- clean (10-10) surface of AlN, surface Al atom (bonded to 3 N, and to I of the adsorbate; level with the adsorbate-free surface's top heavy atom) beside reacted SiH2I2 (split into H2ISi (on Al and N) and I (on Al)), adsorption density 1.08 nm⁻²: PBEsol ΔSCF on r²SCAN+rVV10 geometries (remark: its lab check passed, but had no case like this; other products may be lower) XPS chemical shift of Al 2p3/2 from the substrate component 1.12 eV